## wurtzite AlN with Sc on 41.7% of the cation sites, (0001) film at +3% biaxial strain, one quasi-random Al28Sc20N48 cell
r2SCAN results
remark: the same calculation in r2SCAN+rVV10 missed its lab check
ε_xx^∞ (x ⊥ c): 5.22
extraordinary component of the high-frequency dielectric tensor, E ∥ c: 5.60

## amorphous In-Zn oxide (In:Zn = 1:1), O atom (bonded to 1 In and 3 Zn; 3.12 Å from the defect) at interstitial H (charge -1; as a hydroxyl; nearest metals Zn at 2.5 Å, Zn at 2.5 Å, Zn at 2.6 Å, In at 2.6 Å and In at 2.6 Å)
r2SCAN results
remark: such values missed their lab check; a learned potential made the glass; metals trap two of the electrons, and in HSE06 such forms are almost never as stable as charge +1
nuclear quadrupole coupling constant C_Q of ¹⁷O: 1.73 MHz
quadrupolar asymmetry parameter η_Q: 0.58

## gaseous SnClI, name: chloroiodotin
ωB97M-V//ωB97X-D3(BJ) results
Sn(5p) character of the attached electron's orbital at the anion's equilibrium geometry: 86 %
I(5p) character of the attached electron's orbital at the anion's equilibrium geometry: 6 %
Cl(3p) character of the attached electron's orbital at the anion's equilibrium geometry: 5 %
r.m.s. radius of the attached electron's orbital in the geometry-optimised anion: 2.1 angstrom

## (3-aminopropyl)triethoxysilane adsorbed on β-Si3N4(0001) with 6.0 NH2 and 6.0 NH per nm², coverage 0.67 per nm², intact
ωB97M-V//r2SCAN+rVV10 results
remark: not checked against measurements
E_ad (negative values indicate attraction to the surface): -1.03 eV

## AuAl2 (space group Fm-3m), fluorite-type structure, in tension along [111], other stresses relaxed
RPBE results
σ_true at 15% tensile strain: 12.3 GPa
σ_true at 17.5% tensile strain: 12.7 GPa
σ_true at 20% tensile strain: 13.0 GPa
σ_true at 22.5% tensile strain: 13.1 GPa
σ_true at 25% tensile strain: 12.8 GPa
σ_true at 27.5% tensile strain: 11.8 GPa

## amorphous In-Ga-Zn oxide (In:Ga:Zn = 3:1:2), O atom (bonded to 3 Ga; 3.04 Å from the defect) at interstitial H (charge -1; as a hydroxyl; nearest metals Ga at 2.5 Å, In at 2.8 Å, Zn at 2.8 Å, Zn at 3.2 Å and Ga at 3.3 Å)
LAK on r2SCAN geometries results
remark: such values missed their lab check; a learned potential made the glass; it may ionize in a larger cell; metals trap two of the electrons, and in HSE06 such forms are almost never as stable as charge +1
nuclear quadrupole coupling constant C_Q of ¹⁷O: 5.66 MHz

## F-43m InAs containing 2.8×10²⁰ cm⁻³ of S_As defects (1.56% of As sites), periodic array of neutral dopants, at the undoped r2SCAN+rVV10 lattice, no spin-orbit coupling
TASK on r2SCAN geometries results
remark: the same calculation in HSE06 missed its lab check
Moss–Burstein shift from rigid-band filling of the pure host to the same electron concentration: 1.230 eV
m*_opt (undoped host, rigid bands, same electron concentration): 0.255 m_0
unscreened plasma frequency ħω_p (rigid-band model of the undoped host, same electron density): 1.23 eV

## amorphous-phase HfO2, θ(F) = 6.7 nm⁻², etch step *HfF5 + *O + HF(g) + HF(g) → *HfF5-F + *O-H + HF(g) (HF splitting its H-F bond over HfF5 and O, with a second HF as the proton's relay), at a site where one Hf atom starts bonded to F at 1.89, F at 2.06, F at 2.09, F at 2.15, F at 2.16, O at 1.96 Å, 1.19 nm² cell
ωB97M-V//r2SCAN+rVV10 results
remark: not checked against measurements; a better way to the gas may need less; one patch of a glass that a learned potential made; one site of one small amorphous model; the barrier may be largely the molecule's release from another site; the surface is metastable, as it has a lower form
overall energy barrier, desorption included (largest energy rise from any state to any later state): 0.93 eV

## Td-NbIrTe4 (space group Pmn21), r2SCAN structure, axes a < b < c
r2SCAN + SOC results
remark: without dispersion, so weakly bound layers or chains may lie too far apart; its Fermi surface is small, so slight doping could change this greatly
areal ballistic conductance for transport normal to the (111) plane: 0.0568 ×10¹⁵ S/m²

## corundum (Al2O3), S at the O position, net spin 1 μB at charge +3 and 0 μB at charge +2, in a metastable form at charge +2
DD-r2SCAN results
remark: it has rearranged away from the named sites; one charge is never the lowest (negative U)
ΔQ (+3/+2): 6.76 amu^½ Å
largest atomic displacement between the +3 and +2 charge states: 0.79 angstrom

## silicon dangling bond back-bonded to one oxygen and two germanium atoms near the interface of HfO2/SiO2 on Si0.75Ge0.25(001) biaxially strained to match silicon, 0.4 Å into the Si0.75Ge0.25 from interface 4, the lower (001) face of Si0.75Ge0.25 against SiO2, total charge 0, reaction: among the atoms of Si-Cl + H2O, a step that breaks Si-Cl and forms Si-O, Hf-Cl and Cl-H
RPBE + transition-state theory with a kT/h prefactor results
remark: one path at one site in one model; a more direct path may be much lower; not checked against measurements
log10 k_−1 (k_−1 in s⁻¹, reverse step, ZPE-corrected) at 125 °C: -2.7
log10 k_−1 (k_−1 in s⁻¹, reverse step, ZPE-corrected) at 400 °C: 3.9

## N-doped amorphous In-Ga-O (one N_O, In:Ga = 1:1), at an O site originally bonded to Ga at 1.82 Å, In at 2.03 Å, Ga at 2.11 Å, Fermi level at the conduction band minimum, against ½N2 and ½O2
HSE06 results
remark: a learned potential made the glass; not checked against measurements, and a related check on crystals missed; one site in one model; includes a lasting rearrangement of the glass
E_f (q = -1): 3.62 eV

## O vacancy filled by one H in amorphous In-Ga-Zn oxide, In:Ga:Zn atomic ratio 5:1:6, charge -1, with H bonded to Ga at 1.82 Å, In at 1.88 Å, and 2.58 Å from the nearest O
r2SCAN results
remark: a learned potential made the glass; this method's wavenumbers just missed their lab check
highest H vibrational frequency in the harmonic approximation: 1349 cm^-1
Bader charge on H: -0.46 e

## dissociative electron attachment to gas-phase GaI2 yielding GaI⁻ + I
ωB97M-V//ωB97X-D3(BJ) results
remark: not checked against measurements
thermochemical reaction threshold ΔE(0 K): 0.44 eV

## 4H-SiC, Zn at the C position, 4H polytype, hexagonal (h) C site, charge -1, 1 unpaired electron, no free-carrier scattering, 1e20 defects/cm³, averaged over directions
HSE06 (partly with r2SCAN force constants) + T-matrix and Boltzmann transport results
remark: the same calculation in r2SCAN missed its lab check on dopants that give free carriers; the defect's scattering is probably a little low; leaves out scattering by the defect's spin or reorientation; rough, as its electronic state depends on the k-points
k_L (T = 200 K): 139 W m-1 K-1
k_L (T = 400 K): 82.9 W m-1 K-1
k_L (T = 600 K): 64.2 W m-1 K-1

## antiparallel bilayer PtSe2 sliding from AbC AcB to AbC BaC stacking, at +4% biaxial strain, sites lettered from the bottom, anions in capitals
r2SCAN+rVV10 results
remark: not checked against measurements
cell parameter a (kept at the isolated-layer value, including the applied strain): 3.835 angstrom
change in the electrostatic potential discontinuity, top-side minus bottom-side vacuum: -165.2 mV
switchable out-of-plane polarization P_2D (half the absolute change in dipole per area): 0.731 pC/m
interlayer binding energy per unit area: 21.37 meV Å⁻²
energy barrier to lateral sliding of the layers: 31.25 meV per unit cell
activation energy per unit area for layer sliding: 2.454 meV Å⁻²